Compound, Space group, Case, Functional, Remark, "Shortest N–Ge bond length, q = -1 [Å]", "Shortest N–Ge bond length, q = -3 [Å]"
Ge₄Se₃S, P1̄, "N interstitial, ordered alloy", DD-RSH-CAM, this charge state isn't settled, 1.78, 1.84